Calculations on Ti4ZnPd (Cmmm) with DFT-PBEsol yield a volume of 15.7 A^3/atom.

Calculations on Cs2TlCl3 (Immm) (-0.75% biaxial strain in the (001) plane) with hybrid DFT (HSE06) yield a volume of 40.1 A^3/atom.